DFT results

According to r²SCAN, amorphous (SiO2)0.577(Al2O3)0.153(ZnO)0.196(La2O3)0.074 (remark: a learned potential made the glass) has a static dielectric constant of 8.19.
According to r²SCAN, amorphous Ge16Te42Se29S13 (remark: a learned potential made the glass) has a static dielectric constant of 15.7.
At the r²SCAN level, amorphous (Al2O3)0.74(Y2O3)0.26 (remark: a learned potential made the glass) shows a static dielectric constant of 11.4.
At the r²SCAN level, amorphous (SnO2)0.586(In2O3)0.172(Al2O3)0.102(ZnO)0.14 (remark: a learned potential made the glass) shows a static dielectric constant of 14.9.
According to r²SCAN, amorphous (SnO2)0.598(SiO2)0.227(HfO2)0.144(In2O3)0.031 (remark: a learned potential made the glass) has a static dielectric constant of 13.1.
According to r²SCAN, amorphous (ZnO)0.63(SnO2)0.37 (remark: a learned potential made the glass) has a static dielectric constant of 14.3.
At the r²SCAN level, amorphous (La2O3)0.448(ZrO2)0.4(Al2O3)0.152 (remark: a learned potential made the glass) shows a static dielectric constant of 21.7.
At the r²SCAN level, amorphous Ge15Te38S47 (remark: a learned potential made the glass) shows a static dielectric constant of 13.3.
At the r²SCAN level, amorphous Si47N24B15C14 at 2.261 g/cm³ (remark: a learned potential made the glass) shows a static dielectric constant of 11.7.
At the r²SCAN level, amorphous (B2O3)0.399(SiO2)0.336(CaO)0.266 (remark: a learned potential made the glass) shows a static dielectric constant of 5.63.
At the r²SCAN level, amorphous Ge14As7Te23S56 (remark: a learned potential made the glass) shows a static dielectric constant of 10.9.
According to r²SCAN, amorphous (SiO2)0.6(SrO)0.4 (remark: a learned potential made the glass) has a static dielectric constant of 8.71.
According to r²SCAN, amorphous (SnO2)0.61(MgO)0.18(ZnO)0.14(HfO2)0.07 (remark: a learned potential made the glass) has a static dielectric constant of 15.3.
At the r²SCAN level, amorphous Ge49Se22S18Te11 (remark: a learned potential made the glass) shows a static dielectric constant of 19.9.
At the r²SCAN level, amorphous Hf50La39Si11 oxynitride with 47% N (remark: a learned potential made the glass) shows a static dielectric constant of 23.4.
At the r²SCAN level, amorphous Ge25Sb18S57 (remark: a learned potential made the glass) shows a static dielectric constant of 16.0.
At the r²SCAN level, amorphous (ZrO2)0.62(HfO2)0.38 (remark: a learned potential made the glass) shows a static dielectric constant of 21.7.
According to r²SCAN, amorphous Al0.54Hf0.46O1.323N0.271 (remark: a learned potential made the glass) has a static dielectric constant of 13.9.
According to r²SCAN, amorphous In73Zn17Ga10 oxide (remark: a learned potential made the glass) has a static dielectric constant of 15.0.
At the r²SCAN level, amorphous Hf57Al27Ti16 oxide (remark: a learned potential made the glass) shows a static dielectric constant of 17.9.
According to r²SCAN, amorphous La41Ti32Hf27 oxide (remark: a learned potential made the glass) has a static dielectric constant of 22.7.
According to r²SCAN, amorphous Al0.52B0.48O1.018N0.321 (remark: a learned potential made the glass) has a static dielectric constant of 6.78.
According to r²SCAN, amorphous Si33Se67 (remark: a learned potential made the glass) has a static dielectric constant of 5.82.
At the r²SCAN level, amorphous (Ta2O5)0.869(SiO2)0.131 (remark: a learned potential made the glass) shows a static dielectric constant of 16.5.
According to r²SCAN, amorphous Ge22As26Te52 (remark: a learned potential made the glass) has a static dielectric constant of 18.7.
According to r²SCAN, amorphous (SiO2)0.556(SrO)0.374(Y2O3)0.07 (remark: a learned potential made the glass) has a static dielectric constant of 9.02.
According to r²SCAN, a-Y2O3-ZrO2-Ta2O5 (molar ratio 33.6:50.7:15.7) (remark: a learned potential made the glass) has a static dielectric constant of 21.5.
According to r²SCAN, amorphous Y76Ti24 oxide (remark: a learned potential made the glass) has a static dielectric constant of 20.6.
According to r²SCAN, amorphous La54Y24Al22 oxynitride with 39% N (remark: a learned potential made the glass) has a static dielectric constant of 23.2.
At the r²SCAN level, amorphous (HfO2)0.71(TiO2)0.24(SiO2)0.05 (remark: a learned potential made the glass) shows a static dielectric constant of 19.4.
At the r²SCAN level, amorphous Al43Y33Hf24 oxide (remark: a learned potential made the glass) shows a static dielectric constant of 14.3.
At the r²SCAN level, amorphous (Ta2O5)0.681(TiO2)0.218(PbO)0.101 (remark: a learned potential made the glass) shows a static dielectric constant of 20.6.